{"formula": "β-Si3N4(0001) with 6.0 NH2 and 6.0 NH per nm²", "case": "reaction Al-N-H* + AlMe3 → Al-N-AlMe2* + CH4 (next cycle's ligand exchange; following N-H* + AlMe3 → N-AlMe2* + CH4 and then N-AlMe2* + NH3 → N-AlMe(NH2)* + CH4 and then N-AlMe(NH2)* + NH3 → N-Al(NH2)2* + CH4; the grafted Al is bonded to one N and two NH2 of the surface), 1.50 nm² cell", "xc": "r2SCAN+rVV10", "theoretical pre-reaction bandgap of the thin slab with surface states included [eV]": 3.64}
{"formula": "α-cristobalite SiO2(101) with 4.9 NH2 per nm²", "case": "etch step (*O)3Si(NH2) + HF(g) → (*O)3SiF + NH3(g) (HF replacing NH2, with a neighbouring group of the surface as the proton's relay), 1.63 nm² supercell", "xc": "HSE06-D3(BJ)//r2SCAN+rVV10", "remark": "the surface is metastable, as it has a lower form", "theoretical pre-reaction bandgap of the thin slab with surface states [eV]": 6.05, "highest occupied orbital energy of the initial slab on the absolute vacuum scale [eV]": -6.70, "position of the slab's lowest empty level prior to reaction, with the vacuum level set to zero [eV]": -0.64, "theoretical band gap E_g of the thin slab after reaction (surface states included, any gas-phase product removed) [eV]": 5.93, "E_HOMO of the reacted slab (E_vac = 0, any gas product removed) [eV]": -6.66, "lowest unoccupied energy level of the slab relative to vacuum after the reaction step and removal of any gaseous product [eV]": -0.72}